DFT (r2SCAN) predicts that InAu6Pt (space group Amm2, no. 38) has an elastic constant (C44) of 35.7 GPa, an elastic constant (C55) of 22.6 GPa and an elastic constant (C66) of 15.4 GPa.